Relaxed structures from a DFT study of W on Hf's site near the interface of amorphous HfO2 on monolayer WS2

They can include metastable forms and reference structures, such as a clean host or a free molecule. Learned potentials proposed many of the starting structures, and made any amorphous part.

A periodic cell (H8Hf45O96S32W17, charge +1, net moment 1 μB), relaxed in HSE06+D3(BJ):
198
Lattice="12.6808 0 0 0 10.9819 0 0 0 19.6542" pbc="T T T"
S 1.362 1.507 1.525
S 4.523 1.511 1.53
S 7.692 1.506 1.52
S 10.877 1.514 1.544
S 6.111 4.244 1.527
S 9.297 4.232 1.532
S 12.461 4.24 1.527
S 2.945 4.25 1.547
S 1.367 6.99 1.516
S 4.514 7.015 1.548
S 7.69 6.991 1.509
S 10.875 6.978 1.499
S 2.955 9.754 1.517
S 6.106 9.755 1.535
S 9.288 9.765 1.519
S 12.472 9.751 1.491
W 10.888 8.82 3.033
W 2.941 0.594 3.08
W 6.112 0.594 3.081
W 9.278 0.599 3.075
W 12.461 0.58 3.072
W 1.36 3.333 3.088
W 4.534 3.336 3.085
W 7.698 3.336 3.072
W 10.879 3.34 3.095
W 2.945 6.084 3.087
W 6.112 6.083 3.072
W 9.28 6.079 3.056
W 12.462 6.078 3.064
W 1.366 8.826 3.053
W 4.529 8.839 3.087
W 7.692 8.823 3.056
S 1.345 1.496 4.617
S 4.528 1.505 4.633
S 7.692 1.51 4.631
S 10.866 1.491 4.64
S 2.955 4.252 4.639
S 6.121 4.259 4.624
S 9.279 4.262 4.625
S 12.464 4.265 4.637
S 1.36 7.004 4.62
S 4.537 7.003 4.631
S 7.7 7 4.612
S 10.861 6.999 4.587
S 2.932 9.742 4.625
S 6.124 9.741 4.633
S 9.294 9.714 4.57
S 12.464 9.717 4.592
H 8.988 10.166 6.693
H 11.332 7.261 6.932
H 9.264 3.377 7.125
O 2.519 1.629 7.212
O 12.165 7.373 7.399
O 11.951 10.593 7.391
O 9.19 10.78 7.402
H 6.344 5.356 7.458
Hf 10.79 1.171 7.63
O 12.254 2.437 7.627
O 6.647 6.258 7.63
O 3.596 6.675 7.614
O 4.291 9.706 7.607
O 5.288 3.836 7.743
O 1.665 4.582 7.658
O 9.214 2.807 7.905
O 1.874 9.68 8.039
W 3.111 0.238 8.169
Hf 3.645 4.818 8.249
O 4.979 1.024 8.288
O 11.053 4.936 8.353
Hf 1.268 2.729 8.535
O 7.447 9.024 8.492
Hf 12.571 9.142 8.485
Hf 0.141 5.7 8.575
Hf 6.426 2.529 8.736
Hf 3.25 8.192 8.766
Hf 5.819 10.186 8.949
O 1.302 7.41 9.106
O 7.353 0.682 9.229
Hf 7.159 7.112 9.271
O 9.04 6.352 9.406
O 10.638 8.808 9.402
Hf 9.013 10.056 9.415
O 10.434 0.676 9.503
O 1.583 0.935 9.474
O 7.469 4.182 9.545
O 3.093 3.218 9.55
Hf 9.59 4.358 9.562
O 5.232 8.032 9.631
O 3.699 10.392 9.893
O 0.681 4.111 10.029
O 3.585 5.583 10.126
O 12.141 6.438 10.4
O 0.449 9.592 10.42
O 5.826 2.494 10.604
O 11.051 3.154 10.61
O 8.414 8.49 10.827
Hf 10.152 7.3 10.926
O 3.03 8.081 10.932
O 6.041 10.332 10.934
O 6.516 6.148 11.03
O 8.454 2.583 11.152
Hf 0.876 7.752 11.22
Hf 1.043 0.4 11.336
O 8.784 10.907 11.319
Hf 10.193 1.546 11.372
Hf 2.783 3.998 11.39
O 10.194 5.297 11.382
Hf 4.602 6.738 11.428
Hf 6.99 1.044 11.556
Hf 6.82 4.124 11.568
Hf 12.11 4.632 11.673
Hf 4.16 9.967 11.802
O 1.436 5.521 11.968
O 1.74 2.245 12.078
O 11.594 8.146 12.107
O 11.959 0.71 12.22
O 4.792 4.46 12.185
O 5.286 8.442 12.512
O 2.211 10.292 12.451
Hf 8.188 9.28 12.756
O 4.742 0.547 12.857
O 9.21 7.382 12.992
O 6.736 2.494 13.116
O 8.144 4.673 13.065
O 1.449 7.915 13.086
O 3.7 6.545 13.286
O 7.25 10.935 13.344
O 9.776 1.687 13.355
O 12.271 3.557 13.374
O 9.912 9.787 13.499
O 2.727 4.015 13.621
O 12.152 6.127 13.69
Hf 1.726 6.074 14.04
Hf 11.001 7.936 14.046
Hf 11.103 0.325 14.192
Hf 1.287 2.587 14.155
O 5.983 5.942 14.22
Hf 8.482 3.018 14.319
Hf 8.026 6.282 14.428
Hf 5.021 7.745 14.41
O 7.159 8.309 14.44
Hf 1.593 9.445 14.412
Hf 5.849 0.884 14.483
Hf 4.569 4.482 14.452
O 12.227 9.573 14.51
O 1.672 0.533 14.648
O 3.542 9.094 14.854
O 4.695 2.484 15.111
Hf 11.521 4.78 15.221
O 9.975 6.2 15.153
O 0.895 4.532 15.331
O 12.4 1.735 15.357
O 1.331 7.527 15.418
O 10.147 3.273 15.485
O 7.803 4.54 15.545
O 3.343 5.724 15.545
O 7.458 1.801 15.573
O 5.66 10.266 15.68
O 10.125 0.527 15.851
O 9.94 8.718 15.911
O 2.219 2.581 16.11
O 5.199 7.774 16.425
O 11.961 6.5 16.487
O 7.816 6.939 16.515
O 5.256 4.479 16.597
Hf 7.035 8.896 16.638
O 1.613 9.665 16.639
Hf 1.245 0.716 16.722
Hf 3.852 9.496 16.885
Hf 11.188 2.074 17.059
Hf 4.199 2.455 17.102
Hf 10.152 7.119 17.142
O 11.801 4.056 17.184
O 8.039 10.513 17.204
O 3.302 0.523 17.3
Hf 1.194 3.967 17.312
Hf 0.798 7.705 17.291
O 12.036 0.114 17.417
Hf 7.172 5.062 17.36
Hf 10.226 10.175 17.406
Hf 7.71 1.551 17.537
Hf 3.758 5.957 17.492
O 3.01 7.896 17.827
O 5.761 1.561 17.921
O 1.599 5.896 17.896
O 0.523 2.192 18.021
O 11.593 8.45 17.972
O 3.212 3.966 18.072
O 9.716 1.264 18.22
O 7.791 3.429 18.169
O 9.138 5.655 18.243
O 5.598 9.46 18.17
O 8.953 8.512 18.302
H 5.776 10.336 18.533
O 5.623 6.024 18.553
H 9.512 4.885 18.676
H 5.774 6.743 19.17
H 8.836 8.342 19.238

A periodic cell (H8Hf45O96S32W17, charge +1, net moment 1 μB), relaxed in HSE06+D3(BJ):
198
Lattice="12.6808 0 0 0 10.9819 0 0 0 19.6542" pbc="T T T"
S 1.318 1.509 1.525
S 4.482 1.513 1.527
S 7.652 1.509 1.522
S 10.834 1.517 1.547
S 6.07 4.244 1.524
S 9.254 4.235 1.535
S 12.417 4.242 1.528
S 2.901 4.251 1.542
S 1.322 6.994 1.513
S 4.472 7.016 1.543
S 7.651 6.994 1.507
S 10.832 6.982 1.5
S 2.911 9.758 1.513
S 6.066 9.758 1.532
S 9.246 9.769 1.521
S 12.428 9.755 1.492
W 10.845 8.823 3.035
W 2.899 0.597 3.078
W 6.07 0.597 3.08
W 9.236 0.602 3.078
W 12.42 0.583 3.074
W 1.318 3.336 3.087
W 4.492 3.339 3.082
W 7.654 3.339 3.074
W 10.837 3.344 3.098
W 2.901 6.085 3.081
W 6.072 6.082 3.067
W 9.239 6.082 3.057
W 12.42 6.081 3.065
W 1.324 8.829 3.052
W 4.487 8.844 3.08
W 7.649 8.825 3.055
S 1.305 1.499 4.618
S 4.487 1.509 4.631
S 7.648 1.513 4.632
S 10.825 1.494 4.643
S 2.913 4.255 4.636
S 6.076 4.263 4.626
S 9.235 4.264 4.628
S 12.423 4.268 4.638
S 1.32 7.006 4.618
S 4.493 7.006 4.619
S 7.657 7.002 4.609
S 10.819 7.001 4.59
S 2.892 9.745 4.622
S 6.081 9.743 4.63
S 9.249 9.715 4.571
S 12.423 9.719 4.593
H 8.98 10.181 6.689
H 11.319 7.262 6.949
H 9.214 3.375 7.129
O 2.517 1.629 7.212
H 5.678 6.639 7.242
O 12.162 7.373 7.4
O 11.954 10.606 7.396
O 9.192 10.791 7.398
Hf 10.792 1.183 7.625
O 12.252 2.453 7.628
O 6.511 6.372 7.647
O 3.7 6.681 7.632
O 4.296 9.693 7.613
O 5.209 3.724 7.737
O 1.685 4.591 7.666
O 9.181 2.808 7.911
O 1.878 9.672 8.033
W 3.118 0.239 8.167
O 4.975 1.006 8.295
Hf 3.665 4.799 8.266
O 11.045 4.937 8.355
Hf 1.273 2.731 8.534
O 7.446 9.042 8.502
Hf 12.577 9.145 8.477
Hf 0.139 5.694 8.575
Hf 6.441 2.558 8.718
Hf 3.254 8.197 8.783
Hf 5.818 10.192 8.961
O 1.319 7.395 9.096
O 7.352 0.686 9.236
Hf 7.159 7.129 9.303
O 9.031 6.363 9.382
O 10.636 8.816 9.397
Hf 9.012 10.07 9.409
O 10.435 0.69 9.498
O 1.579 0.933 9.468
O 7.45 4.221 9.539
O 3.079 3.214 9.572
Hf 9.578 4.363 9.562
O 5.238 8.047 9.664
O 3.679 10.374 9.895
O 0.67 4.12 10.023
O 3.596 5.578 10.142
O 12.14 6.448 10.393
O 0.45 9.587 10.412
O 5.835 2.507 10.593
O 11.052 3.165 10.608
O 8.405 8.495 10.824
Hf 10.153 7.312 10.915
O 3.024 8.076 10.941
O 6.024 10.357 10.946
O 8.465 2.604 11.125
O 6.516 6.157 11.063
Hf 0.878 7.751 11.218
Hf 1.04 0.4 11.332
O 8.79 10.914 11.316
Hf 10.198 1.556 11.366
Hf 2.783 4.001 11.402
O 10.186 5.311 11.37
Hf 4.6 6.739 11.446
Hf 7.004 1.058 11.536
Hf 6.814 4.131 11.567
Hf 12.104 4.641 11.671
Hf 4.151 9.971 11.809
O 1.43 5.525 11.97
O 1.735 2.243 12.08
O 11.587 8.15 12.103
O 11.956 0.711 12.215
O 4.79 4.459 12.202
O 5.28 8.452 12.521
O 2.194 10.287 12.451
Hf 8.18 9.286 12.756
O 4.697 0.544 12.883
O 9.204 7.387 12.989
O 6.741 2.491 13.102
O 8.14 4.675 13.067
O 1.437 7.915 13.088
O 9.768 1.693 13.348
O 3.694 6.55 13.3
O 7.236 10.94 13.33
O 12.265 3.561 13.368
O 9.903 9.792 13.499
O 2.718 4.018 13.627
O 12.142 6.13 13.689
Hf 1.716 6.076 14.044
Hf 10.992 7.939 14.042
Hf 11.095 0.331 14.188
Hf 1.28 2.587 14.154
O 5.976 5.951 14.229
Hf 8.476 3.022 14.32
Hf 8.02 6.286 14.427
Hf 5.02 7.758 14.418
O 7.158 8.315 14.443
Hf 1.582 9.447 14.413
Hf 5.84 0.884 14.475
Hf 4.562 4.491 14.46
O 12.217 9.578 14.507
O 1.664 0.534 14.649
O 3.529 9.091 14.861
O 4.697 2.492 15.112
Hf 11.513 4.783 15.222
O 9.968 6.205 15.153
O 0.885 4.534 15.331
O 12.393 1.738 15.354
O 1.317 7.529 15.42
O 10.141 3.275 15.483
O 7.796 4.544 15.546
O 7.451 1.804 15.571
O 3.327 5.721 15.556
O 5.654 10.262 15.671
O 10.118 0.531 15.848
O 9.937 8.722 15.91
O 2.215 2.583 16.109
O 5.193 7.778 16.433
O 11.953 6.498 16.494
O 7.811 6.944 16.516
O 5.249 4.487 16.602
Hf 7.029 8.902 16.64
O 1.604 9.667 16.642
Hf 1.24 0.718 16.722
Hf 3.843 9.496 16.888
Hf 11.182 2.076 17.058
Hf 4.194 2.456 17.101
Hf 10.144 7.123 17.142
O 11.794 4.056 17.185
O 8.034 10.518 17.202
O 3.295 0.526 17.299
Hf 1.188 3.969 17.311
Hf 0.789 7.706 17.295
O 12.029 0.118 17.416
Hf 7.165 5.068 17.361
Hf 10.22 10.179 17.403
Hf 7.704 1.556 17.534
Hf 3.75 5.957 17.5
O 3.001 7.898 17.831
O 5.754 1.56 17.921
O 1.592 5.897 17.902
O 0.518 2.194 18.02
O 11.586 8.454 17.973
O 3.206 3.965 18.074
O 9.709 1.269 18.218
O 7.782 3.434 18.17
O 9.132 5.659 18.244
O 5.59 9.478 18.168
O 8.947 8.518 18.302
H 5.764 10.362 18.515
O 5.618 6.028 18.558
H 9.506 4.887 18.675
H 5.772 6.747 19.175
H 8.832 8.351 19.238

A periodic cell (H8Hf45O96S32W17), relaxed in HSE06+D3(BJ):
198
Lattice="12.6808 0 0 0 10.9819 0 0 0 19.6542" pbc="T T T"
S 1.376 1.557 1.524
S 4.537 1.56 1.525
S 7.701 1.555 1.514
S 10.893 1.563 1.536
S 2.959 4.3 1.546
S 6.125 4.29 1.527
S 9.31 4.278 1.532
S 12.474 4.287 1.525
S 1.382 7.039 1.514
S 7.703 7.037 1.504
S 10.889 7.024 1.494
S 4.53 7.061 1.544
S 2.969 9.802 1.514
S 6.119 9.808 1.532
S 9.302 9.81 1.508
S 12.488 9.8 1.488
W 7.707 8.87 3.049
W 10.902 8.867 3.026
W 2.957 0.644 3.077
W 6.123 0.647 3.082
W 9.291 0.645 3.061
W 12.476 0.628 3.07
W 1.373 3.381 3.087
W 4.546 3.381 3.083
W 7.712 3.38 3.07
W 10.893 3.385 3.093
W 2.96 6.133 3.086
W 6.127 6.13 3.069
W 9.294 6.126 3.052
W 12.475 6.125 3.062
W 1.381 8.874 3.052
W 4.543 8.886 3.081
S 1.364 1.545 4.62
S 10.871 1.532 4.631
S 4.536 1.555 4.636
S 7.712 1.555 4.624
S 2.968 4.3 4.638
S 6.134 4.305 4.623
S 9.293 4.308 4.624
S 12.475 4.313 4.634
S 10.874 7.048 4.584
S 1.373 7.052 4.62
S 4.553 7.053 4.628
S 7.716 7.051 4.605
S 2.95 9.793 4.624
S 6.139 9.791 4.629
S 9.309 9.764 4.56
S 12.477 9.764 4.587
H 9.009 10.163 6.694
H 11.244 7.201 7.054
H 9.189 3.428 7.178
O 2.491 1.518 7.326
O 12.166 2.486 7.445
H 6.365 5.552 7.418
O 12.117 7.342 7.431
O 11.917 10.556 7.366
O 9.164 10.789 7.404
O 5.968 1.203 7.473
O 6.856 6.375 7.547
O 3.624 6.498 7.523
Hf 10.794 1.132 7.636
O 1.637 4.562 7.633
O 5.415 3.946 7.816
O 9.035 2.833 7.925
O 1.856 9.46 7.959
O 4.187 9.719 7.971
Hf 3.657 4.675 8.274
O 11.053 4.904 8.37
W 2.747 0.142 8.45
Hf 1.146 2.719 8.468
O 7.369 9.095 8.543
Hf 12.535 9.109 8.486
Hf 6.789 2.676 8.551
Hf 0.154 5.671 8.599
Hf 5.912 10.578 8.558
Hf 3.293 7.981 8.707
O 1.333 7.313 9.123
Hf 7.171 7.122 9.306
O 7.569 0.747 9.371
O 0.96 0.988 9.419
O 9.125 6.426 9.436
O 10.632 8.826 9.429
Hf 8.991 10.067 9.448
O 10.444 0.684 9.51
O 3.017 3.087 9.54
O 7.559 4.41 9.585
O 5.186 7.673 9.611
Hf 9.627 4.419 9.653
O 0.679 4.125 10.018
O 3.55 5.505 10.123
O 3.011 0.002 10.303
O 5.961 2.549 10.402
O 12.149 6.455 10.431
O 0.447 9.537 10.395
O 5.637 10.634 10.583
O 11.098 3.166 10.651
O 8.39 8.503 10.848
O 3.055 8.15 10.867
Hf 10.181 7.324 10.956
O 8.521 2.638 11.106
O 6.567 6.167 11.15
Hf 0.911 7.761 11.223
Hf 1.062 0.376 11.321
Hf 6.995 1.035 11.387
Hf 10.232 1.55 11.378
Hf 2.778 3.934 11.383
O 10.224 5.318 11.441
Hf 4.63 6.708 11.394
O 8.822 10.889 11.372
Hf 6.833 4.118 11.533
Hf 12.141 4.637 11.711
Hf 4.056 10.024 11.781
O 1.46 5.462 11.986
O 1.73 2.207 12.101
O 4.797 4.411 12.168
O 11.626 8.165 12.15
O 11.96 0.675 12.255
O 5.268 8.488 12.437
O 2.103 10.158 12.527
Hf 8.226 9.267 12.773
O 4.514 0.497 12.988
O 6.749 2.415 13.026
O 9.239 7.363 12.999
O 8.143 4.638 13.068
O 1.457 7.827 13.104
O 7.05 10.821 13.138
O 3.728 6.53 13.309
O 9.769 1.648 13.359
O 12.272 3.519 13.394
O 2.741 3.972 13.621
O 9.917 9.772 13.559
O 12.15 6.079 13.69
Hf 1.749 6.022 14.05
Hf 11.022 7.899 14.068
Hf 11.13 0.303 14.199
Hf 1.296 2.545 14.164
O 5.988 5.954 14.233
Hf 8.482 2.978 14.289
Hf 5.055 7.793 14.349
Hf 5.824 0.848 14.411
Hf 4.58 4.484 14.44
Hf 8.033 6.246 14.414
O 7.193 8.293 14.425
Hf 1.585 9.391 14.42
O 12.224 9.535 14.565
O 1.661 0.488 14.682
O 3.533 9.051 14.874
O 4.733 2.482 15.096
Hf 11.52 4.731 15.222
O 9.976 6.158 15.16
O 0.894 4.481 15.338
O 12.404 1.71 15.374
O 1.336 7.473 15.435
O 7.469 1.731 15.512
O 10.133 3.237 15.485
O 7.789 4.5 15.53
O 3.314 5.638 15.566
O 5.692 10.227 15.633
O 10.135 0.498 15.866
O 9.934 8.679 15.931
O 2.237 2.537 16.115
O 5.213 7.754 16.385
O 11.962 6.461 16.488
O 7.825 6.905 16.509
O 5.263 4.459 16.606
Hf 7.043 8.862 16.613
Hf 1.261 0.669 16.735
O 1.623 9.617 16.68
Hf 3.859 9.441 16.88
Hf 11.195 2.033 17.07
Hf 4.216 2.417 17.078
Hf 10.156 7.079 17.148
O 11.804 4.014 17.19
O 8.049 10.471 17.21
O 3.324 0.483 17.292
Hf 1.204 3.924 17.312
Hf 7.175 5.031 17.345
Hf 0.807 7.658 17.303
O 12.043 0.08 17.439
Hf 10.235 10.136 17.413
Hf 7.728 1.514 17.482
Hf 3.765 5.901 17.493
O 3.034 7.841 17.833
O 5.785 1.522 17.889
O 1.602 5.847 17.918
O 0.537 2.156 18.031
O 11.607 8.407 17.979
O 7.799 3.39 18.138
O 3.226 3.913 18.078
O 9.714 1.231 18.227
O 9.138 5.619 18.25
O 5.614 9.426 18.153
O 8.975 8.473 18.322
O 5.633 6.011 18.549
H 5.796 10.306 18.504
H 9.507 4.836 18.662
H 5.783 6.763 19.126
H 8.849 8.289 19.253

A periodic cell (H8Hf45O96S32W17), relaxed in HSE06+D3(BJ):
198
Lattice="12.6808 0 0 0 10.9819 0 0 0 19.6542" pbc="T T T"
S 1.366 1.442 1.544
S 4.521 1.449 1.543
S 7.69 1.445 1.523
S 10.885 1.448 1.548
S 6.106 4.186 1.532
S 9.298 4.173 1.53
S 12.47 4.177 1.533
S 1.373 6.931 1.525
S 7.691 6.933 1.513
S 10.881 6.92 1.5
S 2.958 9.693 1.529
S 6.109 9.694 1.546
S 9.291 9.7 1.529
S 12.48 9.691 1.505
S 2.943 4.185 1.559
S 4.514 6.948 1.556
W 10.894 8.756 3.042
W 2.946 0.53 3.098
W 6.112 0.536 3.091
W 9.279 0.537 3.074
W 12.466 0.517 3.089
W 1.362 3.268 3.105
W 4.534 3.274 3.098
W 7.7 3.276 3.072
W 10.881 3.281 3.093
W 2.944 6.02 3.098
W 6.116 6.022 3.079
W 9.285 6.02 3.055
W 12.464 6.018 3.068
W 1.373 8.763 3.069
W 4.53 8.775 3.093
W 7.697 8.761 3.066
S 1.352 1.429 4.646
S 10.857 1.436 4.631
S 7.697 1.453 4.632
S 6.126 4.197 4.632
S 9.282 4.202 4.625
S 12.46 4.208 4.639
S 1.357 6.94 4.634
S 4.539 6.938 4.639
S 7.709 6.937 4.615
S 10.865 6.934 4.595
S 2.943 9.678 4.64
S 6.125 9.681 4.642
S 9.302 9.654 4.578
S 12.468 9.65 4.603
S 4.53 1.444 4.651
S 2.955 4.191 4.654
H 9.015 10.163 6.686
H 8.995 3.45 7.188
O 11.815 10.67 7.246
O 2.596 1.968 7.313
O 12.063 2.576 7.348
H 11.031 7.236 7.34
H 6.31 5.458 7.439
O 1.647 9.142 7.429
O 9.1 10.833 7.369
O 6.768 6.304 7.549
O 11.974 7.39 7.45
Hf 10.695 1.214 7.575
O 1.625 4.737 7.674
O 3.69 6.639 7.705
O 8.902 2.835 7.929
O 5.346 3.912 7.857
O 5.311 1.148 8.181
Hf 3.614 4.778 8.328
Hf 12.59 9.233 8.285
O 3.982 10.126 8.266
Hf 1.004 2.85 8.394
O 10.993 4.95 8.419
Hf 3.052 8.293 8.534
O 7.537 8.988 8.48
Hf 0.096 5.783 8.641
W 3.379 1.089 8.683
Hf 6.681 2.661 8.68
Hf 5.925 10.205 8.871
O 1.294 7.379 9.207
O 7.473 0.652 9.305
O 0.963 1.149 9.34
Hf 7.185 7.056 9.276
O 10.64 8.815 9.422
Hf 9.063 10.053 9.418
O 10.428 0.727 9.464
O 9.098 6.432 9.463
O 5.322 8.125 9.533
O 3.006 3.08 9.604
O 7.477 4.427 9.613
Hf 9.596 4.409 9.693
O 0.559 4.201 9.929
O 3.661 5.472 10.242
O 0.472 9.72 10.215
O 3.145 0.491 10.501
O 5.961 2.549 10.523
O 12.165 6.522 10.523
O 11.091 3.186 10.66
O 3.038 8.398 10.694
O 5.689 10.629 10.782
O 8.395 8.526 10.873
O 8.532 2.641 11.024
Hf 10.191 7.35 10.961
O 6.401 6.211 11.083
Hf 1.078 0.532 11.198
Hf 4.548 7.054 11.216
Hf 0.831 8.004 11.179
O 8.854 10.907 11.347
Hf 7.087 1.059 11.434
Hf 10.271 1.554 11.355
O 10.229 5.341 11.433
Hf 2.947 3.925 11.529
Hf 6.803 4.163 11.598
Hf 12.176 4.66 11.701
Hf 3.979 10.223 11.895
O 1.494 5.309 12.026
O 1.718 2.296 12.143
O 11.617 8.306 12.138
O 11.987 0.731 12.229
O 4.876 4.126 12.355
O 1.978 10.185 12.445
O 5.154 8.608 12.487
Hf 8.238 9.281 12.783
O 9.265 7.39 13.012
O 1.525 7.837 13.016
O 6.857 2.399 13.069
O 8.169 4.664 13.066
O 3.757 6.501 13.076
O 4.456 0.595 13.159
O 7.065 10.835 13.163
O 9.776 1.681 13.332
O 12.257 3.562 13.429
O 9.917 9.816 13.572
O 2.791 3.977 13.726
O 12.168 6.137 13.656
Hf 1.795 6.046 13.988
Hf 11.038 7.935 14.075
Hf 11.146 0.343 14.177
Hf 1.297 2.577 14.177
O 6.018 5.925 14.198
Hf 8.525 3.01 14.322
Hf 4.983 7.692 14.309
Hf 8.045 6.279 14.424
O 7.153 8.293 14.391
Hf 1.585 9.418 14.379
Hf 5.896 0.878 14.468
Hf 4.649 4.434 14.474
O 12.235 9.573 14.554
O 1.68 0.51 14.672
O 3.542 9.075 14.827
O 4.801 2.484 15.187
Hf 11.558 4.769 15.197
O 9.991 6.169 15.157
O 0.941 4.542 15.34
O 12.425 1.731 15.381
O 3.457 5.854 15.447
O 1.329 7.514 15.365
O 10.175 3.262 15.493
O 7.804 4.53 15.542
O 7.521 1.771 15.571
O 5.696 10.299 15.7
O 10.166 0.523 15.853
O 9.96 8.691 15.911
O 2.251 2.557 16.129
O 5.217 7.788 16.343
O 11.986 6.503 16.451
O 7.837 6.939 16.504
O 5.279 4.513 16.616
Hf 7.033 8.886 16.587
O 1.641 9.644 16.638
Hf 1.269 0.691 16.727
Hf 3.878 9.482 16.84
Hf 11.215 2.066 17.07
Hf 4.223 2.417 17.132
Hf 10.186 7.099 17.141
O 11.829 4.054 17.18
Hf 0.832 7.699 17.25
O 8.063 10.482 17.204
O 3.328 0.503 17.317
Hf 1.222 3.954 17.31
O 12.062 0.104 17.44
Hf 7.194 5.064 17.359
Hf 3.801 5.969 17.442
Hf 10.256 10.159 17.393
Hf 7.739 1.528 17.539
O 1.642 5.894 17.849
O 3.053 7.89 17.802
O 5.795 1.552 17.958
O 0.546 2.184 18.031
O 11.643 8.432 17.953
O 3.247 3.974 18.05
O 9.733 1.251 18.227
O 7.81 3.419 18.153
O 9.161 5.644 18.244
O 5.625 9.386 18.156
O 9.034 8.496 18.321
O 5.65 6.086 18.533
H 5.818 10.237 18.564
H 9.529 4.858 18.655
H 5.8 6.875 19.06
H 8.947 8.339 19.261

A periodic cell (H8Hf45O96S32W17, charge -1, net moment 1 μB), relaxed in HSE06+D3(BJ):
198
Lattice="12.6808 0 0 0 10.9819 0 0 0 19.6542" pbc="T T T"
S 1.39 1.486 1.538
S 4.549 1.491 1.535
S 7.712 1.484 1.522
S 6.136 4.22 1.534
S 9.328 4.208 1.536
S 12.492 4.214 1.537
S 1.398 6.969 1.524
S 7.719 6.969 1.511
S 10.906 6.953 1.505
S 2.984 9.735 1.526
S 6.134 9.741 1.541
S 9.319 9.736 1.526
S 12.509 9.729 1.498
S 10.91 1.489 1.553
S 2.971 4.227 1.557
S 4.541 6.995 1.555
W 10.928 8.795 3.034
W 2.97 0.577 3.085
W 6.132 0.578 3.088
W 9.298 0.579 3.068
W 12.492 0.551 3.08
W 1.39 3.31 3.098
W 4.556 3.312 3.09
W 7.728 3.313 3.07
W 10.902 3.317 3.098
W 2.971 6.059 3.091
W 6.141 6.061 3.071
W 9.306 6.053 3.055
W 12.492 6.055 3.067
W 1.395 8.803 3.06
W 4.561 8.822 3.087
W 7.711 8.798 3.057
S 1.378 1.472 4.625
S 4.55 1.487 4.639
S 7.722 1.491 4.623
S 10.882 1.462 4.634
S 2.985 4.231 4.645
S 6.151 4.236 4.62
S 9.305 4.238 4.624
S 12.489 4.243 4.634
S 1.389 6.98 4.622
S 4.569 6.982 4.623
S 7.731 6.977 4.603
S 10.889 6.974 4.582
S 2.968 9.722 4.626
S 6.152 9.725 4.635
S 9.324 9.69 4.56
S 12.498 9.691 4.593
H 9.045 10.132 6.678
H 11.341 7.214 6.891
H 9.121 3.424 7.163
O 2.463 1.674 7.376
O 12.119 2.502 7.409
H 6.342 5.532 7.384
O 12.134 7.344 7.422
O 11.904 10.555 7.365
O 9.149 10.765 7.395
O 6.835 6.348 7.54
O 3.627 6.52 7.538
Hf 10.774 1.131 7.587
O 5.859 1.16 7.582
O 1.602 4.607 7.647
O 5.392 3.94 7.824
O 8.982 2.844 7.927
O 1.819 9.442 7.873
O 4.174 9.797 8.142
Hf 3.629 4.681 8.265
W 2.607 0.12 8.416
Hf 1.101 2.738 8.425
O 11.056 4.886 8.41
Hf 6.747 2.662 8.548
O 7.451 9.028 8.53
Hf 12.513 9.105 8.482
Hf 0.138 5.696 8.614
Hf 6.016 10.477 8.57
Hf 3.291 7.991 8.726
O 1.324 7.337 9.146
Hf 7.183 7.052 9.302
O 7.591 0.716 9.357
O 0.872 1.011 9.389
O 9.14 6.422 9.447
O 10.652 8.815 9.442
O 10.44 0.697 9.484
Hf 9.034 10.057 9.451
O 2.994 3.149 9.559
O 7.52 4.453 9.588
O 5.207 7.692 9.604
Hf 9.608 4.403 9.667
O 0.7 4.174 10.058
O 3.545 5.562 10.113
O 3.027 0.13 10.292
O 5.965 2.543 10.407
O 12.131 6.483 10.447
O 0.463 9.566 10.378
O 5.679 10.62 10.564
O 11.114 3.18 10.651
O 3.058 8.195 10.861
O 8.41 8.513 10.864
Hf 10.18 7.32 10.98
O 8.536 2.658 11.053
O 6.569 6.191 11.176
Hf 0.897 7.791 11.235
Hf 1.078 0.422 11.299
Hf 7.018 1.039 11.376
Hf 10.251 1.558 11.356
Hf 2.733 3.991 11.363
Hf 4.635 6.741 11.398
O 8.844 10.901 11.37
Hf 6.814 4.131 11.536
O 10.213 5.316 11.456
Hf 12.137 4.663 11.714
Hf 4.041 10.075 11.727
O 1.442 5.534 11.998
O 1.712 2.25 12.101
O 11.966 0.696 12.243
O 4.793 4.445 12.161
O 11.624 8.198 12.158
O 5.25 8.531 12.428
O 2.102 10.199 12.516
Hf 8.235 9.286 12.777
O 4.534 0.521 12.955
O 6.769 2.426 13.006
O 9.249 7.38 13.013
O 8.132 4.655 13.063
O 1.462 7.873 13.109
O 7.064 10.844 13.133
O 9.77 1.681 13.336
O 3.727 6.565 13.311
O 12.269 3.557 13.403
O 2.725 4.021 13.618
O 9.923 9.799 13.563
O 12.146 6.12 13.708
Hf 1.741 6.065 14.059
Hf 11.025 7.933 14.087
Hf 11.132 0.34 14.19
Hf 1.294 2.585 14.164
O 5.982 5.997 14.229
Hf 8.484 3.002 14.287
Hf 5.057 7.846 14.342
Hf 5.823 0.872 14.396
Hf 4.568 4.532 14.433
Hf 8.028 6.268 14.415
O 7.197 8.318 14.422
Hf 1.585 9.436 14.417
O 12.225 9.578 14.565
O 1.668 0.528 14.677
O 3.522 9.078 14.884
O 4.729 2.513 15.069
Hf 11.516 4.763 15.231
O 9.971 6.18 15.172
O 0.89 4.519 15.346
O 12.403 1.74 15.369
O 1.312 7.518 15.439
O 7.465 1.755 15.502
O 10.132 3.261 15.479
O 7.783 4.522 15.523
O 3.304 5.68 15.567
O 5.689 10.242 15.608
O 10.135 0.526 15.853
O 9.938 8.7 15.925
O 2.234 2.576 16.111
O 5.207 7.783 16.383
O 11.954 6.489 16.506
O 7.821 6.925 16.503
O 5.256 4.49 16.58
Hf 7.038 8.88 16.624
Hf 1.26 0.704 16.733
O 1.616 9.655 16.683
Hf 3.854 9.474 16.885
Hf 11.192 2.059 17.07
Hf 4.214 2.458 17.058
O 11.8 4.04 17.19
Hf 10.146 7.106 17.159
O 8.044 10.5 17.181
O 3.324 0.519 17.274
Hf 1.202 3.958 17.318
Hf 7.175 5.052 17.346
Hf 0.799 7.695 17.311
O 12.039 0.11 17.429
Hf 10.229 10.167 17.408
Hf 7.72 1.536 17.477
Hf 3.761 5.938 17.495
O 3.023 7.875 17.828
O 5.777 1.556 17.863
O 1.599 5.883 17.911
O 0.535 2.184 18.023
O 11.589 8.446 17.976
O 7.802 3.409 18.121
O 3.225 3.95 18.064
O 5.608 9.46 18.143
O 9.708 1.248 18.212
O 9.123 5.645 18.25
O 8.946 8.507 18.303
O 5.632 6.008 18.536
H 5.79 10.319 18.541
H 9.481 4.899 18.736
H 8.824 8.371 19.244
H 5.763 6.626 19.26
